First-principles data

Compound & Space group & Method & Bulk modulus [GPa] \\
\hline
Ta2Mo2O11 & No. 166 & DFT (r2SCAN) & 47 \\